{"compound": "CCr2Pd2", "space_group": "R-3m, no. 166", "system": "(10-11)-oriented surface, film 7.2 angstroms in thickness", "method": "HSEsol", "remark": "doubtful: it includes the strain energy of another functional's geometry", "γ_surf [J/m^2]": 0.65}
{"compound": "CoFe2Ni", "space_group": "R3m, no. 160", "method": "GGA-PBEsol", "remark": "without LO-TO splitting", "ω_max(Γ) [1/cm]": 320}
{"compound": "L12 Fe3Ga", "space_group": "Pm-3m, no. 221", "system": "Pt substituting for Fe (PtFe), 16.7% Pt-doped", "method": "WC", "near-Fermi-level density of states (DOS, window half-width ≈ 0.4 eV) [states/eV per atom]": 0.669, "spin polarization near EF [%]": -48.17, "net spin magnetic moment per cell [Bohr magnetons]": 12.08, "maximum local spin moment [Bohr magnetons]": 2.431}
{"compound": "Al3As4Ga", "space_group": "Cm, no. 8", "system": "Ge substituting for Ga (GeGa) (site 1 of 2), 1 out of 4", "method": "GGA-PBEsol", "substitution energy [eV]": 1.31}